Computed values

trigonal MnCaF6 (P312) by PET-OMat-S+D3(BJ) (machine-learned potential) → atomic volume 13.9 A^3/atom